formula	space group	system	functional	remark	result
InGaAsSb	Pmm2	+1.2% biaxial strain in the (001) plane	GGA-PBE	without LO-TO splitting	highest zone-center phonon 209 cm⁻¹
SnSiGe2O8	P2/m	-	LDA	-	calculated smallest direct gap 2.066 eV